Simulation summary

r²SCAN+rVV10 with HSE06 band edges predicts that tetragonal LaOF(100) covered by pyrite-type PdAs2(110), coincidence cell 4 (remark: this method failed a lab check: a barrier's change between two metals on one substrate) has an E_c − E_F at the interface of 3.59 eV and an E_F − E_v at the interface of 2.80 eV.